Simulation summary

ZrP2O6F2 (P-3m1); rev-vdW-DF2 (remark: doubtful); effective mass of electrons: 1.08 m_0